Crystal & Space group & System & Theory & Result \\
\hline
Ag8Cd4Ge3NbTe12Se4 & Cm & - & r2SCAN+rVV10 & V/N 30.3 Å³/atom \\
Zn$_{2}$GeS$_{4}$ & I$\bar{4}$2m & (101)-oriented surface & HSE06, as a correction to r2SCAN+rVV10 & HSE06 ionization potential 7.11 eV; EA (HSE06, most stable surface) 3.34 eV \\
GaSiO$_{3}$ & P$\bar{3}$1m & - & DD-RSH-CAM with spin-orbit coupling & calculated bandgap 7.18 eV \\
lithium lead selenide LiPb$_{31}$Se$_{32}$ & Pm$\bar{3}$m & spin-unpolarized & r2SCAN+rVV10 & V/N 28.6 Å³/atom \\